{"formula": "PdFePt₅", "sg": "Cm", "xc": "SevenNet-0 (machine-learned potential)", "remark": "doubtful: the cell and its end members may not have kept one structure", "mixing energy relative to PdPt₆ and PdFe₆ in the C2/m structure [meV/atom]": -22.78}